- CuPd(110)/N-terminated TaN(0001) (tungsten carbide structure) stack: r2SCAN+rVV10 work of separation 2.64 J/m², work of adhesion (at most twice the metal's surface energy) 2.64 J/m², contact angle 69 degrees, spacing 1.77 Å
- Ca3AsN(110)/Pd3P2S8(0001) interface: r2SCAN+rVV10 work of separation 1.14 J/m², shortest distance across 2.37 Å, interface dipole -2.61 eV
- I4/mcm SrS2(112) on P63/mmc WSe2(0001): r2SCAN+rVV10 work of separation 0.41 J/m², shortest distance across 2.97 Å, interface dipole -0.13 eV
- Cu3Au(111) on NiSi(210) (MnP structure): r2SCAN+rVV10 work of separation 3.08 J/m², work of adhesion (at most twice the metal's surface energy) 3.08 J/m², contact angle 27 degrees, spacing 1.55 Å
- La2O2Se(01-11)/LaBr3(10-11) interface: r2SCAN+rVV10 work of separation 0.55 J/m², shortest distance across 2.14 Å, interface dipole -0.80 eV
- CoSi(110)/NdHg(110) interface: r2SCAN+rVV10 work of separation 2.52 J/m², shortest distance across 2.70 Å, contact potential 1.63 eV
- cubic ZrO2(111)/InBr(111) interface: r2SCAN+rVV10 work of separation 0.50 J/m², shortest distance across 2.27 Å, interface dipole -0.08 eV
- Re(0001)/Fe3Al(111) interface: r2SCAN+rVV10 work of separation 4.25 J/m², shortest distance across 2.42 Å, contact potential 1.46 eV
- Pm-3m FeNi3(100) on P4/nmm ZrS(001): r2SCAN+rVV10 work of separation 2.62 J/m², shortest distance across 2.36 Å, contact potential 1.44 eV
- rhombohedral BaTiO3(11-20)/InP(110) interface: r2SCAN+rVV10 work of separation 1.13 J/m², shortest distance across 2.21 Å, interface dipole -1.87 eV
- Ia-3 Dy2O3(110) on R-3m MgCN2(11-20): r2SCAN+rVV10 work of separation 1.24 J/m², shortest distance across 1.93 Å, interface dipole -0.58 eV
- YPt3(111)/Ta2O5(100) interface: r2SCAN+rVV10 (remark: this method failed a lab check: work of separation) work of separation 1.39 J/m²
- NiAl(110)/LiTaO3(10−10) (lithium niobate structure) stack: r2SCAN+rVV10 (remark: this method failed its lab check) work of separation 1.11 J/m², work of adhesion (at most twice the metal's surface energy) 1.11 J/m², contact angle 116 degrees
- AgMg(110)/TaN-terminated Ta2N(11−21) (ε-Fe2N structure) stack: r2SCAN+rVV10 work of separation 2.35 J/m², work of adhesion (at most twice the metal's surface energy) 2.18 J/m², contact angle 0 degrees, spacing 2.27 Å
- CuPd(110)/Hf-terminated SrHfO3(101) (orthorhombic perovskite structure) stack: r2SCAN+rVV10 (remark: this method failed a lab check: a work of adhesion's change between two substrates) work of separation 1.49 J/m², work of adhesion (at most twice the metal's surface energy) 1.49 J/m², contact angle 104 degrees
- Gd2BiO2(103)/SrGd2O4(001) interface: r2SCAN+rVV10 (remark: this method failed a lab check: work of separation) work of separation 1.36 J/m²